Calculated properties

LDA on r2SCAN+rVV10 geometries gives a shorted capacitor of tetragonal (P4mm) PbTiO3 (001) between Pt(001) electrodes (17 cation planes thick, ending in PbO, fcc Pt strained to fit the film, abrupt single-domain model, with Sr in place of all the outermost cations at its top interface, polarized away from the top interface) (remark: not checked against measurements) a Φ_n(top interface) − Φ_n(stoichiometric top interface) of 0.22 eV.
r2SCAN+rVV10 on r2SCAN geometries predicts that an excess Co atom in non-crystalline Al2O3 (+2 charge state, Fermi level at the middle of the gap, averaged over supercells using the most stable site in each) (remark: not checked against measurements; a learned potential made the glass) has a solution energy relative to bulk Co of 1.12 eV and a solution energy relative to a free Co atom of -3.78 eV.
r2SCAN-D4//ωB97X-D3(BJ) gives the gas-phase dissociative electron attachment e⁻ + Ru(NMe2) → Ru + NMe2⁻ (remark: not checked against measurements; an atom's spin-orbit lowering may be too small) a thermodynamic threshold (T = 0 K) of 1.90 eV.
DFT-PBEsol gives Mn_Al in Al an on-site magnetic moment of the solute of 1.9 μ_B and a change in total magnetic moment due to the defect of 1.8 μ_B.
rev-vdW-DF2 gives the reaction Ti(NH3)Cp2* → TiCp2* + NH3* on N/Ti-terminated TiN(100) (remark: this method puts whole depositions too far uphill) a reaction energy with each species adsorbed separately of -0.14 eV.
r2SCAN+rVV10//rev-vdW-DF2 gives the reaction CHCO* → CHC* + O* on Mo(321) (remark: not checked against measurements) a reaction energy with each species adsorbed separately of -1.82 eV.
r2SCAN with half a core hole gives an O atom (neighbours Ga at 1.79 Å (which has 4 O), In at 2.05 Å (5 O), Zn at 2.09 Å (5 O)) in amorphous InGaZnO4 (a-InGaZnO4) (pristine, quenched model 1, 1 eV broadening, energies calibrated against the measured ZnO peak) (remark: such values missed their lab check; a learned potential made the glass) a photon energy at which the O K-edge absorption cross section first reaches 0.25 Mb of 531.50 eV, an O K-edge XAS centroid (528–548 eV) of 538.88 eV, a location of the 1st of 3 maxima in the O K-edge absorption cross-section of 534.3 eV, a position of the 2nd of 3 oxygen K-edge absorption peaks of 541.1 eV and an E_peak (O K-edge absorption, peak 3 of 3) of 545.4 eV.
HSE06 ΔSCF on r2SCAN geometries predicts that an In atom (with a share of the trapped electrons; neighbours O at 2.14, 2.23, 2.23, 2.26 and 2.48 Å; nearest metal Zn at 3.07 Å; 3.73 Å from the defect) at interstitial H (charge -1; as a hydroxyl; nearest metals Zn at 2.6 Å, In at 2.7 Å, In at 2.8 Å, Zn at 2.9 Å and In at 3.1 Å) in amorphous indium-zinc oxide (2:1 In:Zn) (remark: not checked against measurements; a learned potential made the glass; it may ionize in a larger cell; metals trap two of the electrons, and in HSE06 such forms are almost never as stable as charge +1; without the cell's charged background, about 0.2 eV higher per unit of positive charge) has a XPS chemical shift ΔE_b of the In 3d level relative to its mean in the defect-free film of -0.31 eV.
ωB97M-V/SMD//B3LYP-D4 predicts that the aqueous cleavage of the B-N bond of B(OH)2-NHBH2 (a cluster model of boron nitride) by water (3 further explicit waters, in pure water, associative path) (remark: this method missed its lab check; a lower path may exist) has a free energy of activation ΔG_act (25 °C, max. rise from reactants or any prior minimum) of 106.2 kJ/mol and a log10 of the Eyring rate constant per bond (s⁻¹) in pure water at 25 °C of -5.8.
rev-vdW-DF2 predicts that CHC adsorbed on Ru/Si-terminated CsCl-type RuSi(110) (slab cell with a surface area of 0.97 nm²) (remark: not checked against measurements; the surface itself rearranges; at best metastable in rev-vdW-DF2) has an average formation energy per adsorbate with respect to CH4 and H2 gases, 9.3 adsorbates/nm² of 3.90 eV.
ωB97X-D3(BJ) gives gaseous Mo(O2CH) (name: (formato)molybdenum) a ZPVE of 0.627 eV, a lowest harmonic frequency of 136 cm^-1 and a highest harmonic frequency of 3046 cm^-1.
ωB97M-V//ωB97X-D3(BJ) predicts that the gas-phase dissociative ionization e⁻ + OsMe2 → OsMe + CH3⁺ + 2 e⁻ (remark: not checked against measurements) has a thermodynamic threshold (T = 0 K) of 12.42 eV.
PBEsol ΔSCF on r2SCAN+rVV10 geometries gives a C atom (in C9H24HfN3; bonded to 3 H and C; one of 3 alike) of the adsorbed product of the step N-H* + Hf(NEtMe)4 → N-Hf(NEtMe)3* + HNEtMe on AlN(10-10), with one NH2 on each top Al and one H on each top N (coverage 1.08 per nm²) (remark: not checked against measurements; the product may have lower forms) a C 1s XPS chemical shift with respect to C bonded to 3 H and one C in gaseous tetrakis(ethylmethylamido)hafnium of -1.56 eV.
transition-state theory on r2SCAN+rVV10 (no better than guessing on published processes) gives the initial uptake of tricarbonyl(2,3-dimethylbutadiene)ruthenium after the inhibitor butanal (100 Pa; a full layer wherever it stays) on bare Ru(0001) versus methylated amorphous SiO2 (a model of SiOCH), with 2.8 Si-CH3 and 1.4 OH per nm² (precursor pressure of 10 Pa) (remark: this method missed its lab check on sticking probabilities; first steps on ideal surfaces, not a film's selectivity; one patch of a glass that a learned potential made; the limits are for a further step that takes 1 s or no time; the slab may have a lower form; this approach missed its lab check on selectivity; uptake on Ru(0001) may be too high; uptake on SiOCH may be too low) a lower limit of log10 r_uptake(Ru(0001)) − log10 r_uptake(SiOCH) at 250 °C of -1.8, a lower limit of log10 r_uptake(Ru(0001)) − log10 r_uptake(SiOCH) at 350 °C of -2.2, an upper limit of the log10 uptake-rate ratio Ru(0001)/SiOCH at 250 °C of -0.1 and an upper limit of the log10 uptake-rate ratio Ru(0001)/SiOCH at 350 °C of 0.5.
DFT-HSE06 gives F_i in monoclinic HfO4Zr in Pc, monoclinic (ordered alloy, lowest-energy configuration along the migration path) (remark: a rival form or path lies close; not checked against measurements) a minimum principal component of the elastic dipole tensor, charge state -1, Fermi level at the valence band maximum (positive for expansion) of 2.4 eV, a second-largest principal value of the elastic dipole tensor P_ij at q = -1 with the Fermi level at the valence band edge (positive sign for expansion) of 7.6 eV and a largest eigenvalue of the defect force-dipole tensor at charge -1, with the Fermi level at the valence band edge (positive when the defect expands the lattice) of 14.3 eV.
RPBE//rev-vdW-DF2 predicts that the reaction Ru(dmpd)* + O* → Ru* + CH3C(CH2)CHC(CH3)CH2O* on Ru(10-11) (dmpd: 2,4-dimethylpentadienyl) (remark: this method puts whole depositions too far uphill) has a reaction energy with each species adsorbed separately of 1.17 eV.